Computed values

According to DFT-r2SCAN, Zn6Y2Ba [#191] has an average Bader volume of Ba of 25.0 Å³, an average Bader volume of Y of 17.5 Å³ and an average Bader volume of Zn of 22.9 Å³.